Simulation summary

According to rev-vdW-DF2, MoOF₄* on B-precovered Mo(110), 23.2 B nm⁻² (1.12 nm² cell) (remark: this method missed its lab check on clean surfaces; it may split as it lands; it binds differently on the clean surface) has a change in adsorption energy from the clean surface (positive if weaker) of 3.17 eV.
According to ωB97M-V//r2SCAN+rVV10, the ligand transfer O* + SOCl2 → O-SOCl* + Cl*, which hands Cl to a top Ti atom (originally bonded to 5 O) on bare anatase TiO2(101) (1.55 nm² cell) (remark: not checked against measurements) has an adsorption energy before reaction (negative if bound) of -0.89 eV, a reaction energy (from the separated reactants to the product) of -1.38 eV and a reaction energy (from the separated reactants to the product, at the best site found) of -2.07 eV.
At the RPBE//r2SCAN+rVV10 level, the etch reaction MgCl2(s) + PMe3(g) → MgCl2(PMe3)(g) of periodic bulk crystal of MgCl₂ (space group R-3m) (remark: only r2SCAN+rVV10 has a lab check's verdict) shows an overall reaction energy per atom removed of 0.64 eV.
At the r2SCAN+rVV10 level, SiHMe3 adsorbed on a free monolayer of MoS2, with one top S in 16 missing (coverage 0.72 per nm², intact) shows a net Bader charge on the adsorbate of -0.01 e and a vacuum level shift on adsorption of -0.18 eV.
At the PBEsol on HSE06 geometries level, V_N-Mg_Si in beta-silicon nitride (charge 0, spin 1/2, on the N site with 3 Si at a mean 1.73 Å, about Cs symmetry, nucleus: N with 3 Si at 1.69 to 1.76 Å, 3.76 Å from the atom with the most spin, mean of 2 alike) (remark: this charge is never the stable one) shows an isotropic ¹⁴N hyperfine coupling a of 4.75 MHz, an axial ¹⁴N hyperfine coupling b (A∥ = a + 2b) of 1.63 MHz, a quadrupole coupling eQVzz/h of ¹⁴N of -2.06 MHz and a net spin on the atom (in its Voronoi cell) of 0.032 electrons.
At the HSE06 ΔSCF on r2SCAN geometries level, an In atom (with a share of the trapped electrons; neighbours O at 2.04, 2.08, 2.20 and 2.22 Å; nearest metal Zn at 2.64 Å; 2.11 Å from the defect) at an O vacancy (charge 0; the missing O was bonded to 3 In and 1 Zn; nearest metals Zn at 1.7 Å, In at 2.1 Å, In at 2.1 Å, In at 2.6 Å and In at 3.5 Å) in amorphous mixed oxide of indium, gallium and zinc in the atomic proportions 2:1:1 (remark: not checked against measurements; a learned potential made the glass) shows a core-level In 3d binding-energy shift (relative to its element's mean in the defect-free film) of -0.26 eV.
According to r2SCAN+rVV10, the reaction HBpin → C6H12BO2* + H* (by C-H scission; HBpin = pinacolborane) on bare ruthenium(0001) (1.01 nm² cell) (remark: other bonds change too) has a Bader charge of the reacting Ru atom at the transition state of 0.07 e, a Bader charge of the reacting C atom at the transition state of -0.17 e and a Bader charge of the reacting H atom at the transition state of -0.03 e.
At the a collision-limit estimate on PBE0-D3(BJ) with Lindemann falloff level, the gas-phase reaction Al(N(CH3)2)I2 → AlI2 + N(CH3)2 (remark: not checked against measurements) shows a log10 of an upper bound on the rate constant in s⁻¹ (300 °C, in 100 Pa of N2) of -12.3.
According to RPBE//rev-vdW-DF2, the transfer of the cyclopentadienyl ring from adsorbed CpAl(CH₃CH(CH₂)CH₃)2 to the Al/Ir-terminated IrAl(110) surface to leave adsorbed Al(CH₃CH(CH₂)CH₃)2 (remark: this method puts whole depositions too far uphill) has a reaction energy (each species adsorbed separately) of -0.10 eV.
According to ωB97M-V//r2SCAN+rVV10, the reaction O-H* + Hf(NMe2)4 → O-Hf(NMe2)3* + HNMe2 (Hf(NMe2)4 = tetrakis(dimethylamido)hafnium) at a full inhibitor layer of HCOOH (bound by HCOOH + OH* → CHO2* + H2O; 4.1 per nm²), less one molecule per cell, on a-SiO₂ with an OH site density of 4.1 sites/nm² (1.45 nm² cell) (remark: not checked against measurements; one patch of a glass that a learned potential made; the slab has a lower form) has a reaction energy (from the separated reactants to the adsorbed products) of -2.36 eV and a reaction energy (from the separated reactants to the separated products) of -1.75 eV.
According to harmonic transition-state theory on rev-vdW-DF2, SiO(a) → O(a) + Si(a) on the TaSi₂(101̄2) surface terminated by Si (remark: this method missed its lab check on barriers) has a log10 of the forward rate constant in s⁻¹ (200 °C) of 8.4, a log10 of the forward rate constant in s⁻¹ (300 °C) of 9.2, a log10 of the forward rate constant in s⁻¹ (400 °C) of 9.7 and a log10 of the reaction probability per collision from the gas (300 °C) of 0.0.
According to r2SCAN-D4//ωB97X-D3(BJ), gaseous HfCp2(NH2)2 (name: diamidobis(cyclopentadienyl)hafnium) (remark: not checked against measurements) has a vertical ionization energy of 7.02 eV and an adiabatic ionization energy of 6.93 eV.
At the r2SCAN+rVV10//rev-vdW-DF2 level, dissociation of adsorbed CH₃CH₂CHC into CH₃CHCHC* and H* on Al-terminated RuAl(100) (remark: not checked against measurements) shows a reaction energy (each species adsorbed separately) of 0.16 eV.
At the r2SCAN+rVV10 level, an S atom (in OS; bonded to O, and to Si of the surface) of reacted SOCl2 (split into OS (on Si) and 2 × Cl (on Si)) on bare Si(100) slab with p(2×2) dimer buckling (coverage 0.85 per nm²) (remark: other products may be lower) shows a bond length S-O of 1.71 Å, a bond length S-Si (to the surface) of 2.20 Å and a height above the adsorbate-free surface's top heavy atom of 1.5 Å.
According to transition-state theory on optB88-vdW//r2SCAN+rVV10, the reaction O-[C3H9Si]* + GaCl3 → O-GaCl2* + [C3H9Si]Cl at a full inhibitor layer of (dimethylamino)trimethylsilane (bound by SiMe3(NMe2) + H* → SiC3H9* + C2H7N; 2.7 per nm²) on a-Al₂O₃ with an OH site density of 7.2 sites/nm² (1.11 nm² cell, gas at 10 Pa) (remark: not checked against measurements; one patch of a glass that a learned potential made; the slab has a lower form; with estimated vibrations) has a log10 of the net rate per site in s⁻¹, ignoring competing reactions (150 °C) of -5.1, a log10 of the net rate per site in s⁻¹, ignoring competing reactions (250 °C) of -3.0 and a log10 of the net rate per site in s⁻¹, ignoring competing reactions (350 °C) of -2.6.
According to rev-vdW-DF2 with HSE06 band edges, Si_O in m-zirconia (on the 4e site with 3 Zr + 1 O neighbours at a mean 2.21 Å, with the pure elements as reservoirs) (remark: an unsure finite-size correction; not checked against measurements) has a formation energy with Fermi level in mid gap of 5.25 eV and a most stable charge with Fermi level in mid gap of 4 e.
According to HISS, a substitutional fluorine impurity (F_O) in low-density (4.75 g cm⁻³) amorphous InGaZnO₄ (at an O site originally bonded to Ga at 1.82 Å, In at 2.15 Å, In at 2.16 Å) (remark: a learned potential made the glass; not checked against measurements; one site in one model; includes a lasting rearrangement of the glass) has a transition level below conduction band (+1/-1) of 0.10 eV.
At the r2SCAN-D4/SMD//B3LYP-D4 level, Si nitride Si-N bond cleavage by HF₂⁻ (Si(NH₂)₂F-NHSiH₃ cluster, aqueous phase) (2 further explicit waters, etchant at 1 mol/L, an alternative to the lowest path found, associative path) (remark: this method missed its lab check; ωB97M-V's Si-N barriers are far below those from measured etch rates) shows a Gibbs energy barrier at 25 °C (largest rise from the reactants or any minimum reached first) of 56.9 kJ/mol.
According to PW6B95-D3(BJ)//ωB97X-D3(BJ), the gas-phase silylation reaction TiF₄ + SiH₄ → Ti(SiH₃)F₃ + HF (remark: not checked against measurements) has a reaction enthalpy at 298 K of 187.8 kJ/mol.
According to r2SCAN+rVV10//rev-vdW-DF2, Zn(C₂H₅)(hfac) on Ir(111) (hfac: hexafluoroacetylacetonate) (remark: the same calculation in rev-vdW-DF2 missed its lab check; some starts fell apart, so it may be short-lived) has an adsorption energy (negative if bound) of -3.47 eV and a formation energy (against Zn(s), CH4(g), H2O(g), HF(g) and H2(g)) of 8.81 eV.
At the RPBE//rev-vdW-DF2 level, adsorbed CN on the Si-terminated (112) surface of tetragonal MoSi₂ (1.24 nm² cell) (remark: not checked against measurements; the surface itself rearranges; at best metastable in rev-vdW-DF2; may be far too high, as forms that rebuild the surface were set aside) shows a mean formation energy per adsorbate (14.5 per nm², against CH4(g), NH3(g) and H2(g)) of 3.47 eV.
At the r2SCAN+rVV10 level, interstitial Mg in zinc-blende GaSb (space group F-43m) shows a Bader charge of the Mg atom (defect charge +2) of 1.63 e.
At the PBEsol on r2SCAN+rVV10 geometries level, Y in place of Zr paired with a vacancy of O at the 180° domain wall on (010) in polar orthorhombic (Pca21) ZrO2 (with the tetragonal pattern reversed and the polar layers in register, which is locally Pbca, charge +1, defect at (0, 0, 0) and (0.25, -0.25, 0.25) of the non-polar parent's cell, 3-fold O site, one defect per 54 Å² of wall) (remark: not checked against measurements; the defect's form is only metastable; uncorrected for its images' field, which can attract the wall) shows a binding energy to the wall (positive if they attract) of 0.026 eV and a size of its energy difference between the two domains of 0.000 eV.
According to ωB97M-V//ωB97X-D3(BJ), the gas-phase dissociation SiF3(NMe2) → SiF3 + NMe2 (remark: not checked against measurements) has a bond dissociation energy at 0 K of 4.58 eV.
At the TASK on r2SCAN geometries level, 3C-SiC (F-43m) with Ga on 0.926% of the Si sites (4.5×10²⁰ cm⁻³) (periodic array of neutral dopants, at the undoped r2SCAN lattice, no spin-orbit coupling) (remark: the same calculation in HSE06 missed its lab check) shows an optical effective mass (undoped host with as many holes in rigid bands) of 0.649 m_e and a unscreened plasma energy (undoped host with as many holes in rigid bands) of 0.976 eV.
According to RPBE//rev-vdW-DF2, the reaction CH3CHO* → CH3CO* + H* on Si-terminated IrSi(011) (axes b < a < c) has an activation barrier from the adsorbed reactant of 0.60 eV and an energy of the transition state relative to the gas-phase reactant of -0.19 eV.
At the RPBE//rev-vdW-DF2 level, Pt(CH₃)* + H* -> Pt* + CH₄* on platinum(111) (remark: this method puts whole depositions too far uphill) shows a reaction energy (each species adsorbed separately) of 0.16 eV.
At the ωB97M-V//ωB97X-D3(BJ) level, the splitting of a free CH₂SiH₃ molecule into neutral SiH₂CH₂ and H fragments (parent molecule: silylmethyl radical) (remark: not checked against measurements) shows a bond dissociation energy at 0 K of 2.38 eV.
At the harmonic transition-state theory on optB88-vdW//rev-vdW-DF2 level, the conversion of adsorbed NH₃ and adsorbed iodine into adsorbed NH₂ and adsorbed HI on Al/Rh-terminated RhAl(110) (remark: the same calculation in rev-vdW-DF2 missed its lab check on barriers) shows a log10 of the forward rate constant in s⁻¹ (200 °C, per site at unit coverages) of -4.8, a log10 of the forward rate constant in s⁻¹ (300 °C, per site at unit coverages) of -1.9, a log10 of the forward rate constant in s⁻¹ (400 °C, per site at unit coverages) of 0.1 and a log10 of the backward rate constant in s⁻¹ (300 °C, per site at unit coverages) of 11.8.
At the HSE level, Agᵢ in cassiterite (tin dioxide) (remark: a lower state may be missing; less sure for a partly filled d or f shell; the host's gap may be too narrow; this method missed its lab check) shows a transition level above valence band (+3/+2) of 0.33 eV, a transition level below conduction band (+3/+2) of 2.53 eV, a transition level above valence band (+2/+1) of 1.25 eV and a transition level below conduction band (+2/+1) of 1.61 eV.
At the LDA level, TiO₂:Zr (rutile, 1 Zr_Ti in 8 f.u.) ((110) film clamped to the lattice of MoO2, space group Cm, the ideal rutile cell's axes a ≤ b, single domain at 0 K and fixed strain) (remark: the same calculation in r2SCAN+rVV10 missed its lab check; for one orientation of the dopants; the cell is polar, so this may be a frozen ferroelectric's response; undoped rutile TiO2 comes out much too soft) shows a permittivity between fields of ±1 MV/cm (normal to the film) of 67.6, a polarization induced by 1 MV/cm (normal to the film) of 5.90 μC/cm² and an energy density stored at 1 MV/cm (normal to the film) of 2.91 J/cm³.
At the LAK on r2SCAN geometries level, an H atom (of a hydroxyl; nearest O at 0.986 and 1.85 Å; its O has Zn at 1.98 Å (which has 4 O), Zn at 2.10 Å (5 O), Zn at 2.14 Å (5 O)) at interstitial H (charge -1; as a hydroxyl; nearest metals Zn at 2.3 Å, Zn at 2.6 Å, Zn at 2.6 Å, Zn at 2.6 Å and Zn at 2.7 Å) in amorphous In-Zn-O with In:Zn = 1:2 (remark: such values missed their lab check, which had only other elements; a learned potential made the glass; it may ionize in a larger cell; metals trap two of the electrons, and in HSE06 such forms are almost never as stable as charge +1) shows a quadrupole coupling C_Q of ²H of 0.231 MHz and a field-gradient asymmetry η of 0.03.